First-principles data

When MgCu3S2Se2 (P3m1) is calculated with PET-MAD-S 1.6 (machine-learned potential), the cell volume per atom is 19.9 Å3/atom.
When Ge2STe (Pm) (biaxial ε∥ = +1.6%, (001) plane) is calculated with DFT (LDA), the cell volume per atom is 24.2 Å3/atom.